Calculated properties

When an O atom (bonded to 1 In, 2 Ga and 1 Zn; to 2 In, 1 Ga and 1 Zn without the defect; 2.89 Å from the defect) at an O vacancy with one H 6.8 Å away (charge +1; as H on metal; the missing O was bonded to 2 In, 1 Ga and 1 Zn; the metals nearest to the vacant site are Zn at 1.9 Å, In at 1.9 Å, Ga at 2.3 Å, In at 2.5 Å and In at 3.4 Å) in amorphous indium gallium zinc oxide with an atomic ratio of In:Ga:Zn = 3:2:1 is calculated with r2SCAN (remark: such values missed their lab check; a learned potential made the glass; includes a lasting rearrangement of the glass), the ¹⁷O quadrupolar coupling constant C_Q is 4.04 MHz and the quadrupole asymmetry parameter η is 0.47. When an O atom (bonded to 1 In and 3 Zn; to 1 In and 2 Zn without the defect; 2.72 Å from the defect) at an O vacancy (charge 0; the missing O was bonded to 4 Zn; nearest metals Zn at 1.2 Å, Zn at 1.5 Å, Zn at 2.6 Å, Zn at 3.0 Å and Zn at 3.0 Å) in amorphous In-Zn oxide (In:Zn = 1:3) is calculated with HSE06 on r2SCAN geometries (remark: such values missed their lab check; a learned potential made the glass; it may ionize in a larger cell; includes a lasting rearrangement of the glass), the ¹⁷O quadrupolar coupling constant C_Q is 1.92 MHz. We ran LAK on r2SCAN geometries on an O atom (bonded to 4 In; 2.59 Å from the defect) at an O vacancy holding two H (charge 0; as two H on metals; the missing O was bonded to 3 In and 1 Zn; nearest metals In at 2.1 Å, In at 2.1 Å, Zn at 2.3 Å, In at 2.5 Å and Zn at 2.9 Å) in amorphous indium gallium zinc oxide with an atomic ratio of In:Ga:Zn = 3:1:1 (remark: such values missed their lab check; a learned potential made the glass) and found that its ¹⁷O quadrupolar coupling constant C_Q is 2.02 MHz. When an O atom (bonded to 3 Ga; 2.63 Å from the defect) at interstitial H (charge -1; as H on metal; nearest metals Ga at 1.6 Å, Ga at 2.1 Å, In at 2.9 Å, Ga at 3.0 Å and Ga at 3.0 Å) in amorphous ternary oxide containing indium and gallium in a mole ratio of 1 to 5 is calculated with LAK on r2SCAN geometries (remark: such values missed their lab check; a learned potential made the glass; usually not the lowest form at this charge), the ¹⁷O quadrupolar coupling constant C_Q is 5.41 MHz. We ran r2SCAN on an O atom (bonded to 1 Ga and 3 Zn; 3.23 Å from the defect) at interstitial H (charge +1; as a hydroxyl; nearest metals Zn at 2.2 Å, Zn at 2.6 Å, Ga at 2.7 Å, Ga at 2.8 Å and In at 2.9 Å) in amorphous In-Ga-Zn oxide (In:Ga:Zn = 1:2:1) (remark: such values missed their lab check; a learned potential made the glass; the sign means little, as η is near 1) and found that its ¹⁷O quadrupolar coupling constant C_Q is 1.76 MHz and its quadrupole asymmetry parameter η is 0.96. We ran HSE06 on r2SCAN geometries on an O atom (bonded to 3 Ga at 1.81 to 1.96 Å) in amorphous ternary oxide containing gallium and zinc in a mole ratio of 2 to 1 (no defects, quench #7) (remark: such values missed their lab check; a learned potential made the glass) and found that its ¹⁷O quadrupolar coupling constant C_Q is 5.29 MHz. When an O atom (bonded to 1 In and 2 Ga; 3.02 Å from the defect) at interstitial H (charge +1; as a hydroxyl; nearest metals Zn at 2.5 Å, Ga at 2.6 Å, In at 2.6 Å, In at 2.7 Å and In at 2.7 Å) in amorphous In-Ga-Zn oxide (In:Ga:Zn = 2:3:1) is calculated with r2SCAN (remark: such values missed their lab check; a learned potential made the glass), the ¹⁷O quadrupolar coupling constant C_Q is 5.99 MHz and the quadrupole asymmetry parameter η is 0.11. We ran r2SCAN on an O atom (bonded to 1 In, 2 Ga and 1 Zn; 3.11 Å from the defect) at an O vacancy holding one H (charge -1; as H on metal; the missing O was bonded to 1 In and 2 Ga; nearest metals Ga at 1.7 Å, Ga at 1.8 Å, In at 2.4 Å, Zn at 2.8 Å and Zn at 3.2 Å) in amorphous InGaZnO₄ (remark: such values missed their lab check; a learned potential made the glass; metals trap two of the electrons, and in HSE06 such forms are almost never as stable as charge +1) and found that its ¹⁷O quadrupolar coupling constant C_Q is 3.64 MHz and its quadrupole asymmetry parameter η is 0.86. We ran HSE06 on r2SCAN geometries on an O atom (bonded to 2 Ga and 2 Zn at 1.82 to 2.24 Å) in amorphous Ga-Zn oxide (Ga:Zn = 5:1) (defect-free, quenched sample 4) (remark: such values missed their lab check; a learned potential made the glass) and found that its ¹⁷O quadrupolar coupling constant C_Q is 2.83 MHz. We ran r2SCAN on an O atom (bonded to 2 In and 1 Ga; 2.74 Å from the defect) at an O vacancy (charge +2; the missing O was bonded to 2 In and 1 Ga; nearest metals In at 2.3 Å, Ga at 2.3 Å, In at 2.4 Å, Ga at 3.2 Å and In at 3.4 Å) in amorphous ternary oxide containing indium and gallium in a mole ratio of 3 to 1 (remark: such values missed their lab check; a learned potential made the glass; includes a lasting rearrangement of the glass) and found that its ¹⁷O quadrupolar coupling constant C_Q is 5.92 MHz and its quadrupole asymmetry parameter η is 0.37. When an O atom (bonded to 3 In and 1 Ga; 3.61 Å from the defect) at interstitial H (charge +1; as a hydroxyl; nearest metals In at 2.5 Å, In at 2.6 Å, In at 2.8 Å, Ga at 2.8 Å and In at 3.1 Å) in amorphous ternary oxide containing indium and gallium in a mole ratio of 2 to 1 is calculated with r2SCAN (remark: such values missed their lab check; a learned potential made the glass; the sign means little, as η is near 1), the ¹⁷O quadrupolar coupling constant C_Q is -2.41 MHz and the quadrupole asymmetry parameter η is 1. When an O atom (bonded to 1 In and 3 Zn; to 4 Zn without the defect; 3.75 Å from the defect) at interstitial H (charge +1; as a hydroxyl; nearest metals In at 2.5 Å, Zn at 2.5 Å, Zn at 2.6 Å, Zn at 2.8 Å and Zn at 2.8 Å) in amorphous ternary oxide containing indium and zinc in a mole ratio of 1 to 5 is calculated with LAK on r2SCAN geometries (remark: such values missed their lab check; a learned potential made the glass; includes a lasting rearrangement of the glass), the ¹⁷O quadrupolar coupling constant C_Q is -1.77 MHz. When an O atom (bonded to 3 Ga at 1.85 to 1.89 Å) (the higher in coupling of 2 such) in amorphous Ga₂O₃ (no defects, quench #8) is calculated with HSE06 on r2SCAN geometries (remark: such values missed their lab check; a learned potential made the glass), the ¹⁷O quadrupolar coupling constant C_Q is 6.60 MHz. When an O atom (bonded to 2 In and 1 Zn; 3.52 Å from the defect) at an O vacancy holding one H (charge +1; as H on metal; the missing O was bonded to 3 In; nearest metals In at 1.9 Å, In at 2.3 Å, In at 2.6 Å, Zn at 3.3 Å and Zn at 3.3 Å) in amorphous ternary oxide containing indium and zinc in a mole ratio of 1 to 1 is calculated with HSE06 on r2SCAN geometries (remark: such values missed their lab check; a learned potential made the glass; includes a lasting rearrangement of the glass), the ¹⁷O quadrupolar coupling constant C_Q is 5.50 MHz. We ran r2SCAN on an O atom (bonded to 3 In and 1 Zn; 3.31 Å from the defect) at an O vacancy holding one H (charge -1; as H on metal; the missing O was bonded to 4 In; nearest metals In at 1.7 Å, In at 2.4 Å, In at 2.5 Å, In at 2.5 Å and Zn at 2.8 Å) in amorphous ternary oxide containing indium and zinc in a mole ratio of 2 to 1 (remark: such values missed their lab check; a learned potential made the glass; it may ionize in a larger cell; metals trap two of the electrons, and in HSE06 such forms are almost never as stable as charge +1; includes a lasting rearrangement of the glass; the sign means little, as η is near 1) and found that its ¹⁷O quadrupolar coupling constant C_Q is 1.66 MHz and its quadrupole asymmetry parameter η is 0.97. We ran HSE06 on r2SCAN geometries on an O atom (bonded to 3 In and 1 Zn; 3.24 Å from the defect) at an O vacancy (charge +2; the missing O was bonded to 3 In and 1 Zn; nearest metals Zn at 2.1 Å, In at 2.5 Å, In at 2.6 Å, In at 2.8 Å and Zn at 3.1 Å) in amorphous indium gallium zinc oxide with an atomic ratio of In:Ga:Zn = 5:1:3 (remark: such values missed their lab check; a learned potential made the glass; includes a lasting rearrangement of the glass) and found that its ¹⁷O quadrupolar coupling constant C_Q is -2.98 MHz. When an O atom (bonded to 1 In and 2 Ga at 1.82 to 2.15 Å) in amorphous indium gallium zinc oxide with an atomic ratio of In:Ga:Zn = 1:4:1 (no defects, quench #3) is calculated with r2SCAN (remark: such values missed their lab check; a learned potential made the glass), the ¹⁷O quadrupolar coupling constant C_Q is 4.70 MHz and the quadrupole asymmetry parameter η is 0.68. We ran r2SCAN on an O atom (bonded to 2 In and 2 Zn at 2.03 to 2.12 Å) in amorphous indium gallium zinc oxide with an atomic ratio of In:Ga:Zn = 1:3:6 (no defects, quench #6) (remark: such values missed their lab check; a learned potential made the glass) and found that its ¹⁷O quadrupolar coupling constant C_Q is 2.65 MHz and its quadrupole asymmetry parameter η is 0.28. When an O atom (bonded to 4 Zn; 2.38 Å from the defect) at an O vacancy (charge +2; the missing O was bonded to 1 Ga and 3 Zn; nearest metals Zn at 1.8 Å, Zn at 2.1 Å, Zn at 2.3 Å, Ga at 2.5 Å and Zn at 3.2 Å) in amorphous ternary oxide containing gallium and zinc in a mole ratio of 1 to 5 is calculated with LAK on r2SCAN geometries (remark: such values missed their lab check; a learned potential made the glass), the ¹⁷O quadrupolar coupling constant C_Q is -1.48 MHz. We ran HSE06 on r2SCAN geometries on an O atom (bonded to 3 In and 1 Zn; to 3 In without the defect; 2.57 Å from the defect) at an O vacancy with one H 2.6 Å away (charge -1; as H on metal; the missing O was bonded to 1 In, 1 Ga and 2 Zn; the metals nearest to the vacant site are Ga at 1.6 Å, In at 1.7 Å, Zn at 2.2 Å, Zn at 2.3 Å and Zn at 3.6 Å) in amorphous indium gallium zinc oxide with an atomic ratio of In:Ga:Zn = 2:1:1 (remark: such values missed their lab check; a learned potential made the glass; metals trap two of the electrons, and in HSE06 such forms are almost never as stable as charge +1) and found that its ¹⁷O quadrupolar coupling constant C_Q is 4.21 MHz. When an O atom (bonded to 3 In and 1 Ga at 1.85 to 2.34 Å) in amorphous ternary oxide containing indium and gallium in a mole ratio of 1 to 1 (no defects, quench #7) is calculated with r2SCAN (remark: such values missed their lab check; a learned potential made the glass), the ¹⁷O quadrupolar coupling constant C_Q is -2.60 MHz and the quadrupole asymmetry parameter η is 0.73. We ran HSE06 on r2SCAN geometries on an O atom (bonded to 1 Ga and 3 Zn at 1.90 to 2.30 Å) (the lower in coupling of 2 such) in amorphous ternary oxide containing gallium and zinc in a mole ratio of 1 to 2 (no defects, quench #5) (remark: such values missed their lab check; a learned potential made the glass) and found that its ¹⁷O quadrupolar coupling constant C_Q is 2.43 MHz. When an O atom (bonded to 1 In and 3 Zn at 1.90 to 2.06 Å) in amorphous indium gallium zinc oxide with an atomic ratio of In:Ga:Zn = 2:1:3 (no defects, quench #3) is calculated with HSE06 on r2SCAN geometries (remark: such values missed their lab check; a learned potential made the glass), the ¹⁷O quadrupolar coupling constant C_Q is 1.84 MHz. When an O atom (of a hydroxyl; neighbours In at 2.16 Å (which has 6 O), In at 2.25 Å (5 O); H at 0.981 Å; 0.98 Å from the defect) at interstitial H (charge +1; as a hydroxyl; nearest metals In at 2.6 Å, In at 2.6 Å, In at 2.6 Å, In at 2.8 Å and In at 3.4 Å) in amorphous In-Zn oxide (In:Zn = 5:1) is calculated with LAK on r2SCAN geometries (remark: such values missed their lab check; a learned potential made the glass), the ¹⁷O quadrupolar coupling constant C_Q is -5.62 MHz and the quadrupole asymmetry parameter η is 0.64. We ran r2SCAN on an O atom (bonded to 1 Ga and 2 Zn; 2.74 Å from the defect) at interstitial H (charge +1; as a hydroxyl; nearest metals Ga at 2.4 Å, Zn at 2.5 Å, Ga at 2.6 Å, Zn at 3.1 Å and Zn at 3.1 Å) in amorphous ternary oxide containing gallium and zinc in a mole ratio of 1 to 1 (remark: such values missed their lab check; a learned potential made the glass; includes a lasting rearrangement of the glass) and found that its ¹⁷O quadrupolar coupling constant C_Q is 4.54 MHz and its quadrupole asymmetry parameter η is 0.52. When an O atom (of a hydroxyl; neighbours Zn at 2.07 Å (which has 4 O), Zn at 2.09 Å (4 O), Zn at 2.20 Å (4 O); H at 0.976 Å; 0.98 Å from the defect) at interstitial H (charge -1; as a hydroxyl; nearest metals Zn at 2.5 Å, Zn at 2.6 Å, Zn at 2.6 Å, In at 2.7 Å and In at 2.7 Å) in amorphous ternary oxide containing indium and zinc in a mole ratio of 1 to 2 is calculated with LAK on r2SCAN geometries (remark: such values missed their lab check; a learned potential made the glass; it may ionize in a larger cell; metals trap two of the electrons, and in HSE06 such forms are almost never as stable as charge +1; includes a lasting rearrangement of the glass), the ¹⁷O quadrupolar coupling constant C_Q is -6.24 MHz and the quadrupole asymmetry parameter η is 0.25. When an O atom (of a hydroxyl; neighbours In at 2.14 Å (which has 5 O), In at 2.20 Å (6 O); H at 0.977 Å; 0.98 Å from the defect) at interstitial H (charge +1; as a hydroxyl; nearest metals In at 2.6 Å, Ga at 2.7 Å, In at 2.7 Å, In at 3.3 Å and In at 3.4 Å) in amorphous indium gallium zinc oxide with an atomic ratio of In:Ga:Zn = 10:1:1 is calculated with r2SCAN (remark: such values missed their lab check; a learned potential made the glass; includes a lasting rearrangement of the glass), the ¹⁷O quadrupolar coupling constant C_Q is 7.27 MHz and the quadrupole asymmetry parameter η is 0.59. When an O atom (bonded to 2 In and 1 Ga; 3.46 Å from the defect) at interstitial H (charge -1; as a hydroxyl; nearest metals Ga at 2.4 Å, Ga at 2.6 Å, In at 2.6 Å, Ga at 2.7 Å and In at 3.0 Å) in amorphous ternary oxide containing indium and gallium in a mole ratio of 1 to 2 is calculated with r2SCAN (remark: such values missed their lab check; a learned potential made the glass; metals trap two of the electrons, and in HSE06 such forms are almost never as stable as charge +1), the ¹⁷O quadrupolar coupling constant C_Q is 4.54 MHz and the quadrupole asymmetry parameter η is 0.13. When an O atom (bonded to 3 In and 1 Zn; 2.02 Å from the defect) at interstitial H (charge -1; as a hydroxyl; nearest metals Ga at 2.3 Å, In at 2.6 Å, In at 2.8 Å, In at 2.8 Å and Ga at 3.0 Å) in amorphous indium gallium zinc oxide with an atomic ratio of In:Ga:Zn = 3:1:2 is calculated with r2SCAN (remark: such values missed their lab check; a learned potential made the glass; it may ionize in a larger cell; metals trap two of the electrons, and in HSE06 such forms are almost never as stable as charge +1), the ¹⁷O quadrupolar coupling constant C_Q is 3.60 MHz and the quadrupole asymmetry parameter η is 0.56.